First-principles data

formula  symmetry  system  theory  remark  result
O vacancy with added S near the amorphous HfO<sub>2</sub>/amorphous SiO<sub>2</sub> interface  -  0.3 Å into the amorphous HfO2 from interface 1  r2SCAN meta-GGA  one site in one model; a lower structure may be missing; not checked against measurements  energy required to remove the S atom to a free atom, with the Fermi level at midgap of amorphous HfO<sub>2</sub> 4.73 eV
HBr adsorbed on GaAs(100)-(2×2), ending in As dimers with one H each  -  coverage 0.78 per nm², intact  ωB97M-V//r2SCAN+rVV10  not checked against measurements  adsorption energy E<sub>ads</sub> (negative = exothermic) -0.33 eV
unsupported ultrathin film of rutile-phase SnO<sub>2</sub> (P42/mnm) consisting of 6 cation planes parallel to (110)  -  2×1 cell, bare, doped with 2 In for Sn and 1 O vacancy per 43 Å² cell, dopants in the second cation layer  one-shot HSE06 on r2SCAN+rVV10 orbitals and geometries  not checked against measurements  solution energy (taking up bixbyite In2O3 and giving off rutile SnO2) 1.021 eV per In
amorphous GeSe  -  reaction Ge-Ge + CH3OH → Ge-OCH3 + H-Ge of one molecule with one Ge-Ge bond, at one 2.47 Å bond picked as typical, with the attacked Ge bonded to 2 Se and 2 Ge, and the leaving Ge to 2 Se and 2 Ge at angles of 91°, 102° and 151° to the bond, with the molecule beside it, before it reacts  r2SCAN+rVV10  a learned potential made the glass  r(Ge_attacked···Ge_leaving) 2.47 angstrom; distance between the attacked Ge and the O of the molecule 6.00 angstrom; r(O_mol···H_transferred) 0.99 angstrom; internuclear distance r from the migrating H to the leaving-group Ge 6.63 angstrom
gaseous Hf(CH2tBu)Cl3  -  name: trichloro(neopentyl)hafnium  binary-encounter-Bethe (BEB) theory on G0W0 levels//ωB97X-D3(BJ)  not checked against measurements  k<sub>ion</sub> (Maxwellian electrons, k<sub>BT</sub> = 2 eV) 5e-16 m³/s; k<sub>ion</sub> (Maxwellian electrons, k<sub>BT</sub> = 3 eV) 4.9e-15 m³/s; k<sub>ion</sub> (Maxwellian electrons, k<sub>BT</sub> = 5 eV) 3.6e-14 m³/s; k<sub>ion</sub> (Maxwellian electrons, k<sub>BT</sub> = 10 eV) 2e-13 m³/s
polar Pca2₁ Hf<sub>0.5</sub>Zr<sub>0.5</sub>O<sub>2</sub> with anion-site C at 3.12% and charge-compensating O vacancies at 3.12% of the O sites  -  stress-free, one quasi-random Hf16Zr16C2O60 cell, single domain, axis 1 the long one and 3 along the polarization as counted from fluorite  r2SCAN meta-GGA  not checked against measurements  elastic constant C<sub>11</sub> 356 GPa; elastic constant C<sub>22</sub> 405 GPa; elastic constant C<sub>33</sub> 406 GPa; elastic constant C<sub>23</sub> 136 GPa; elastic constant C<sub>13</sub> 110 GPa; elastic constant C<sub>12</sub> 138 GPa
Ag segregant at the coincidence interface between Mo(110) and β-Si<sub>3</sub>N<sub>4</sub>(0001)  -  one solute atom per 1.05 nm², matched at 15:2 surface cells, rotated by 19.5°, Si3N4 strained by 3.6% and 1.5%  RPBE  the same calculation in r2SCAN missed its lab check; an idealized interface, with no sites tried inside the Si3N4; the fracture surfaces are metastable; the parted face has a broken bond, near which the guest sits; includes a transfer of charge that parted faces wouldn't have  free-surface minus interface segregation energy per solute atom (Rice-Wang, negative = embrittling), with the solute on the Si<sub>3</sub>N<sub>4</sub> fracture surface -0.62 eV
bare Pt(111) substrate  -  ordered monolayer of the alkyne C12H5F17 (R-C≡CH → RCC* + ½ H2, R = 1H,1H,2H,2H-perfluorodecyl), 2.5 molecules per nm², 1 per cell  rev-vdW-DF2  this kind of calculation missed its lab check  ML thickness (top atom of uncoated substrate to top atom of film, leaving out H) 10.8 angstrom
reaction Ru(hfac)2(CO)2* → Ru(hfac)(CO)2* + hfac* on Ru(0001)  -  hfac: hexafluoroacetylacetonate  RPBE//rev-vdW-DF2  the saddle is mainly another motion than the bond's breaking; the reactant is unbound in this method, so this means little; the top lies below the separated reactants or products  E<sub>a</sub> from the adsorbed reactant -0.03 eV
(100) surface of aluminum, initially bare, with 0.8 fluorine atoms added per square nanometer  -  recoil ejection of Al from the surface, kick along the outward normal to the Al atom, which has 8 Al-Al and 1 Al-F bonds to the surface and lies 1.16 Å below the highest atom, 1.27 nm² cell at 0 K  RPBE on r2SCAN geometries  the same calculation in r2SCAN missed its lab check on differences between elements' cohesive energies  E<sub>removal</sub> (neutral Al to infinite separation, unrelaxed) 3.75 eV
hydrogen-terminated Ge(110) surface  -  reaction Ga(CH3)3(g) + H* → Ga(CH3)2* + CH4(g) (exchange with a surface group; the two bonds swap partners) at a surface Ge atom, 1.36 nm² cell  r2SCAN+rVV10  -  formed Ga-Ge bond length in the final state (FS) 2.45 angstrom
the reaction Cu(P(CH3)3)(Cp)* → Cu(cyclo[CCHCHCHCH])(P(CH3)3)* + H* on Al-terminated θ-CuAl2(001) precovered with 3.3 (Cp) per nm²  -  1.83 nm² cell  optB88-vdW//rev-vdW-DF2  the same calculation in rev-vdW-DF2 missed its lab check on clean surfaces' barriers; the surface itself rearranges; the layer rearranges into a higher form than its reference, and a lower one may exist; the search may have missed a lower arrangement of the layer  E<sub>a</sub> from the adsorbed reactant 0.94 eV
Ru2Al3  I4/mmm  free-standing 0.87 nm thick (110) film, 4 atomic layers, 300 K, current along [1-1-1]  PBEsol on rescaled r2SCAN geometries  not checked against measurements  ballistic conductance per unit width G/W 5.16 G₀/nm; ballistic conductance normalised to cross-sectional area 0.460 ×10¹⁵ S/m²; Sharvin conductance per unit area relative to the bulk value 1.39; bulk-normalized conductivity (CRTA, same τ as bulk) 1.10
gas-phase reaction Mn(CF3)(CO)5 → Mn(CO)5 + CF3  -  -  a collision-limit estimate on ωB97M-V//PBE0-D3(BJ)  not checked against measurements  upper limit of log10 k∞ (k∞ in s⁻¹) at 200 °C -8.8; upper limit of log10 k∞ (k∞ in s⁻¹) at 300 °C -3.9; upper limit of log10 k∞ (k∞ in s⁻¹) at 400 °C -0.4
amorphous mixed oxide of indium, gallium and zinc in the atomic proportions 2:1:3  -  O atom (bonded to 1 In, 1 Ga and 2 Zn; 2.97 Å from the defect) at an O vacancy holding one H (charge +1; as H on metal; the missing O was bonded to 2 In and 2 Zn; nearest metals Zn at 2.0 Å, In at 2.1 Å, In at 2.4 Å, Zn at 2.5 Å and Zn at 3.5 Å)  LAK on r2SCAN geometries  such values missed their lab check; a learned potential made the glass; the sign means little, as η is near 1  ¹⁷O quadrupolar coupling constant C_Q -2.56 MHz
wet-etch step in which HF<sub>2</sub>⁻(aq) breaks the Ge-Ge bond of Ge(SiH<sub>3</sub>)<sub>2</sub>(OH)-GeH<sub>3</sub> (cluster model of SiGe)  -  3 further explicit waters, etchant at 1 mol/L, direct path with no adduct  ωB97M-V/C-PCM//B3LYP-D4  this method missed its lab check; the change with temperature is unreliable; ωB97M-V's barriers for Ge and SiGe are far above those from measured etch rates  log10 of the per-bond transition state theory rate in s⁻¹ at 80 °C in 1 M etchant -7.8
amorphous In-Ga-Zn oxide (In:Ga:Zn = 1:2:1)  -  O atom (bonded to 1 Ga and 3 Zn; 3.15 Å from the defect) at an O vacancy (charge +2; the missing O was bonded to 2 Ga and 1 Zn; nearest metals Ga at 1.9 Å, Zn at 2.3 Å, Ga at 2.6 Å, Zn at 3.2 Å and Zn at 3.2 Å)  r2SCAN meta-GGA  such values missed their lab check; a learned potential made the glass; the sign means little, as η is near 1  ¹⁷O quadrupolar coupling constant C_Q -2.69 MHz; asymmetry η<sub>Q</sub> of the quadrupole coupling tensor 0.91
β-Si<sub>3</sub>N<sub>4</sub>(0001) with surface densities of 6.0 nm⁻² for NH<sub>2</sub> and 6.0 nm⁻² for NH  -  band of the Hf-N stretch of N bonded to two C and Hf (mixed with the rock of CH3 bonded to N; one mode per cell) at the reacting site after the step N-H* + Hf(NMe2)4 → N-Hf(NMe2)3* + HNMe2, 1.5 nm² cell  rev-vdW-DF2  not checked against measurements; the product may have lower forms; less sure, as it couples to atoms that were held  IR intensity per cell from the dynamic dipole normal to the surface 2.3 km/mol
non-crystalline Ga<sub>2</sub>O<sub>3</sub>  -  Ga atom (neighbours O at 1.82, 1.84 and 1.87 Å; H at 1.53 Å; nearest metal Ga at 3.05 Å; 1.53 Å from the defect) at an O vacancy holding one H (charge -1; as H on metal; the missing O was bonded to 3 Ga; nearest metals Ga at 1.9 Å, Ga at 1.9 Å, Ga at 2.0 Å, Ga at 2.6 Å and Ga at 3.2 Å)  r2SCAN meta-GGA  such values missed their lab check; a learned potential made the glass; metals trap two of the electrons  ⁷¹Ga C_Q -23.6 MHz; asymmetry η<sub>Q</sub> of the quadrupole coupling tensor 0.49
bare Au(111)  -  ordered monolayer of the amine C4H11N (R-NH2 → RNH2*, R = butyl), 3.92 molecules per nm², 2 per cell  BEEF-vdW on rev-vdW-DF2 geometries  not checked against measurements; without the herringbone reconstruction; not every molecule is bonded to the surface  reaction energy per molecule relative to the uncoated surface and gas-phase molecules (negative = favorable) -0.56 eV
dissociation of adsorbed Al(N(CH<sub>3</sub>)<sub>2</sub>)2I into adsorbed Al(N(CH<sub>3</sub>)<sub>2</sub>)2 and adsorbed I on Al/Cu-terminated η2-CuAl(001), indexed with b < c < a  -  -  RPBE//rev-vdW-DF2  -  E<sub>a</sub> from the adsorbed reactant 0.63 eV; energy of the activated complex relative to the reactant in the gas phase -0.97 eV
amorphous In-Zn oxide (In:Zn = 5:1)  -  Zn atom (bonded to 4 O; 2.24 Å from the defect) at interstitial H (charge -1; as a hydroxyl; nearest metals Zn at 2.2 Å, In at 2.3 Å, In at 2.6 Å, In at 2.8 Å and In at 3.4 Å)  HSE06 on r2SCAN geometries  such values missed their lab check; a learned potential made the glass; it may ionize in a larger cell; metals trap two of the electrons, and in HSE06 such forms are almost never as stable as charge +1  ⁶⁷Zn quadrupole coupling constant (C_Q) -21.9 MHz
amorphous In-Ga oxide (In:Ga = 3:1)  -  In atom (bonded to 6 O; 2.82 Å from the defect) at interstitial H (charge +1; as a hydroxyl; nearest metals In at 2.4 Å, In at 2.6 Å, In at 2.6 Å, In at 2.8 Å and In at 2.9 Å)  r2SCAN meta-GGA  not checked against measurements; a learned potential made the glass; without the cell's charged background, about 0.2 eV higher per unit of positive charge; with the core hole its sign may differ  initial-state contribution to the In 1s binding energy shift from the average over In atoms in the defect-free film 0.21 eV; defect-induced initial-state shift in the In 1s binding energy of the same atom 0.23 eV
aqueous-phase reaction between H<sub>2</sub>O and Si(OH)<sub>3</sub>(SiF<sub>3</sub>) forming SiH(OH)<sub>3</sub> and SiF<sub>3</sub>(OH)  -  undissociated molecules at 1 mol/L in pure water, no explicit solvent  DLPNO-CCSD(T)/CBS//B3LYP-D4 plus ωB97M-V/SMD solvation  checked against only a few measurements  Gibbs free energy change for the reaction at 25 °C -136.4 kJ/mol
gaseous GeHMeCl  -  name: chlorohydrido(methyl)germanium  binary-encounter-Bethe (BEB) theory on G0W0 levels//ωB97X-D3(BJ)  not checked against measurements  k<sub>ion</sub> (Maxwellian electrons, k<sub>BT</sub> = 2 eV) 3.6e-16 m³/s; k<sub>ion</sub> (Maxwellian electrons, k<sub>BT</sub> = 3 eV) 2.7e-15 m³/s; k<sub>ion</sub> (Maxwellian electrons, k<sub>BT</sub> = 5 eV) 1.7e-14 m³/s; k<sub>ion</sub> (Maxwellian electrons, k<sub>BT</sub> = 10 eV) 8.3e-14 m³/s
Ag  Fm-3m  Co on Ag's site  PBEsol on r2SCAN geometries  not checked against measurements  solution energy of Co relative to bulk Co 1.51 eV
4H-SiC  P63mc  B on C's site next to a vacancy of Si, on the hexagonal site of Si and the quasi-cubic site of C, net spin 2 μB at charge -1 and 1 μB at charge -2  r2SCAN + one-dimensional multiphonon theory with HSE06 coupling  the same atoms are lower as another defect; from an extrapolated curve; such values missed their lab check badly, and real capture can be far faster  direct MPE electron capture cross section at 300 K (initial charge -1) 2.2e-18 cm²
amorphous mixed oxide of indium, gallium and zinc in the atomic proportions 2:1:2  -  O atom (bonded to 2 In and 1 Ga; 3.70 Å from the defect) at an O vacancy holding one H (charge +1; as H on metal; the missing O was bonded to 1 In, 1 Ga and 1 Zn; nearest metals Ga at 1.7 Å, In at 2.3 Å, Zn at 2.4 Å, In at 3.3 Å and Zn at 3.3 Å)  HSE06 on r2SCAN geometries  such values missed their lab check; a learned potential made the glass  ¹⁷O quadrupolar coupling constant C_Q 5.33 MHz
HZO (HfZrO<sub>4</sub>)  Pc  hydrogen-scandium pair (H<sub>i</sub>–Sc<sub>Hf</sub>), net spin 1 μB at charge +1 and 0 μB at charge 0, in a metastable form at charge +1  r2SCAN meta-GGA  one charge would lose its carrier to a band; from an extrapolated curve; such values missed their lab check  relaxation energy in charge state +1, from the equilibrium geometry of charge state 0 0.75 eV; electron–phonon coupling strength (Huang–Rhys factor) in charge state +1, from the geometry of charge state 0 22
amorphous In-Ga-Zn oxide (In:Ga:Zn = 3:2:1)  -  O atom (bonded to 3 In and 1 Ga; 3.07 Å from the defect) at an O vacancy holding one H (charge -1; as H on metal; the missing O was bonded to 3 In; nearest metals In at 1.9 Å, In at 2.0 Å, In at 2.4 Å, In at 3.0 Å and Ga at 3.5 Å)  r2SCAN meta-GGA  such values missed their lab check; a learned potential made the glass; metals trap two of the electrons, and in HSE06 such forms are almost never as stable as charge +1  ¹⁷O quadrupolar coupling constant C_Q 1.58 MHz; asymmetry η<sub>Q</sub> of the quadrupole coupling tensor 0.77
amorphous InGaO_x (In/Ga = 1/2)  -  O atom (bonded to 3 Ga; 2.71 Å from the defect) at interstitial H (charge -1; as H on metal; nearest metals Ga at 1.6 Å, In at 2.5 Å, Ga at 2.7 Å, Ga at 2.8 Å and In at 3.5 Å)  LAK on r2SCAN geometries  such values missed their lab check; a learned potential made the glass; usually not the lowest form at this charge; includes a lasting rearrangement of the glass  ¹⁷O quadrupolar coupling constant C_Q 4.75 MHz
Si-Si bond cleavage in SiH(OSiH<sub>3</sub>)(SiH<sub>3</sub>)-SiH<sub>3</sub> (a cluster model of the native oxide on silicon) by HF<sub>2</sub>⁻ in aqueous solution  -  3 further explicit waters, etchant at 1 mol/L, associative path  B3LYP-D4/C-PCM  this method missed its lab check  Gibbs free energy increase at 25 °C between the two points that define the ωB97M-V barrier 90.1 kJ/mol